DFT results

Calculations on Ca6SnSiO2 (space group Fm-3m) with M06-SX (remark: doubtful: it includes the strain energy of another functional's geometry) yield an energy of mixing from Ca3SiO and Ca3SnO in the Imma structure of 8.470 meV/atom.